Computed values

r2SCAN predicts that La3WN5 (P63mc) has a density of 7.49 g/cm³, an energy above competing phases of 161 meV/atom and a cohesive energy of 6.13 eV/atom.
optB86b-vdW predicts that Na2AgBr3 (P-3m1) has a density of 4.29 g/cm³ and an energy above competing phases of 6 meV/atom.